low-density amorphous InGaZnO4 (5.24 g/cm³), O atom (bonded to 1 In, 1 Ga and 1 Zn; 3.61 Å from the defect) at an O vacancy holding two H (charge 0; as two H on metals; the missing O was bonded to 2 In and 2 Zn; nearest metals Zn at 2.1 Å, In at 2.2 Å, Zn at 2.6 Å, In at 3.2 Å and Ga at 3.4 Å) by LAK on r²SCAN geometries (remark: such values missed their lab check; a learned potential made the glass; includes a lasting rearrangement of the glass) -> ¹⁷O quadrupolar coupling constant C_Q 4.74 MHz